Q: What does r2SCAN+U give for SrMgNi(PO$_{4}$)$_{2}$ in P$\bar{1}$, triclinic?
A: The largest atomic moment is 1.70 μB, the magnetisation is 0.00 T and the lead of parallel spins over the best other order is -1 meV per magnetic atom.

Q: What does r2SCAN give for the (12$\bar{3}$2) surface of calcium palladium oxide Ca$_{4}$PdO$_{6}$ in R$\bar{3}$c, rhombohedral?
A: The surface energy is 1.3 J/m2.

Task: estimate the r2SCAN result for Cu$_{2}$MgGeSeS$_{3}$ in Cm, monoclinic.
Answer: theoretical band gap 1.0 eV

Task: estimate the a switching path (energies and Berry phases in r2SCAN) result for wurtz-stannite Cu$_{2}$CdSiS$_{4}$.
Answer: ideal switching field 53.2 MV/cm